DFT results

Compound  Symmetry  Case  Theory  Remark  Result
ferroelectric orthorhombic hafnium oxide  -  N atom occupying an O lattice site next to an Al atom occupying a Hf lattice site, charge -1, spin 1/2, on the O site with 3 Hf at a mean 2.10 Å, about C1 symmetry, nucleus: N with 1 Al at 1.97 Å and 2 Hf at 2.22 to 2.23 Å, part of the defect and with the most spin  r²SCAN on HSE06 geometries  the electron may be partly the host's own; in a test radical the isotropic part was over 25% off the all-electron value  ¹⁴N Fermi contact hyperfine constant 47.9 MHz; axial part b of the ¹⁴N hyperfine interaction (A∥ = a_iso + 2b) 38.1 MHz
reaction Ru(hfac)2(CO)2(g) + 6 N2O(g) → Ru(s) + 5 CF2O(g) + 7 CO(g) + 6 N2(g) + 2 HF(g)  -  hfac: hexafluoroacetylacetonate  ωB97M(2) with measured sublimation enthalpies  the same calculation in ωB97M-V missed its lab check  reaction enthalpy at 298 K -13.05 eV
clean bixbyite Y2O3(111)  -  reaction Y* + CH3SH(g) → Y(SCH3)* + H* (on O) at a top Y atom (originally bonded to 5 O), 1.94 nm² cell  ωB97M-V//r²SCAN+rVV10  not checked against measurements; a state may be metastable  ligand-uptake reaction energy -2.10 eV
beta-Ga2O3  C2/m  Zn on Ga's site next to a vacancy of O, in its lowest form at each charge  HSE06 hybrid DFT  not checked against measurements  lowest eigenvalue of the elastic dipole tensor in charge state +1, with the Fermi level at the VBM (positive for lattice expansion) 1.8 eV; P2 (principal elastic dipole components ordered P1 ≤ P2 ≤ P3, positive = expansive), q = +1, EF = E_VBM 6.7 eV; elastic dipole tensor, max. principal value (q = +1, EF at VBM, > 0 for expansion) 8.0 eV
c-indium oxide  -  Zn atom occupying an In lattice site next to an Al atom occupying an In lattice site, charge 0, spin 1/2, on the In site with 6 O at a mean 2.18 Å and the In site with 6 O at a mean 2.19 Å, about C1 symmetry, nucleus: In with 6 O at 2.11 to 2.28 Å, 4.69 Å from the atom with the most spin  PBEsol on HSE06 geometries  a lower, rearranged state exists; the isotropic part lacks core polarization  isotropic part of the ¹¹⁵In hyperfine interaction -44.2 MHz; axial component of the ¹¹⁵In hyperfine tensor, (A∥ − a_iso)/2 2.75 MHz
bilayer with HfSe2 below and SnSSe above, AbC BaC stacking, SnSSe layered Se-Sn-S from the bottom  -  sites lettered from the bottom, anions in capitals, strained to a common lattice  rev-vdW-DF2 with spin-orbit coupling  not checked against measurements  valence-band maximum (VBM) at Γ vs. vacuum above the slab -5.914 eV; fraction of the VBM probability density in layer 1 from the bottom 99 %; fraction of the VBM probability density in layer 2 from the bottom 1 %; E_CBM at M w.r.t. the vacuum above the top surface -5.711 eV; layer-projected weight of the conduction band minimum (CBM) on layer 1 from the bottom 50 %; layer-projected weight of the conduction band minimum (CBM) on layer 2 from the bottom 50 %
cleavage of the Ga–N bond by H3PO4 in water for the GaCl2(H2O)-NH2 cluster model of GaN  -  3 further explicit waters, etchant at 1 mol/L, a path on which the metal first binds the new group  B3LYP-D4/C-PCM  this method missed its lab check; the metal has fewer neighbors than in many solids, so may react far more easily than its film; the metal may hold too few waters; ωB97M-V's barriers on metals are below measured ones  free energy difference at 25 °C between the two points that fix the ωB97M-V barrier (upper minus lower) 37.6 kJ mol⁻¹
cyclo[CH2CH2CH2CH2CH2]* → cyclo[CH2CH2CH2CH2CH]* + H* on the Sc/Si-terminated ScSi(010) surface (axes c < a < b)  -  -  harmonic transition-state theory on RPBE//rev-vdW-DF2  the reactant is unbound in this method, so this means little  log10(k1/s⁻¹), forward step, T = 200 °C 1.2; log10(k1/s⁻¹), forward step, T = 300 °C 3.2; log10(k1/s⁻¹), forward step, T = 400 °C 4.7